MS-B86bl run on MnFeCo₂Ni₄ (P4̄m2, tetragonal), gold on the nickel site (next to 4 Co, 2 Fe, 2 Mn and 4 Ni), site fraction 1/16 (remark: doubtful: it includes the strain energy of another functional's geometry) finished: substitutional energy = 0.3 eV
MS-B86bl run on W₃Se₂Te₄ (P6̄m2, hexagonal), bromine on the selenium site, site fraction 1/8 (remark: doubtful: it includes the strain energy of another functional's geometry) finished: substitutional energy = 1.8 eV